Computed values

| Crystal | Space group | System | Theory | Remark | Lowest stable charge state [e] |
|---|---|---|---|---|---|
| ordered Mg₀.₇₅Cd₀.₂₅Te | #215 | substitutional potassium impurity at the cadmium site (K(Cd)), an ordered alloy | DD-RSH-CAM | a lower state may be missing; a further charge may be stable; this method missed its lab check | -1 |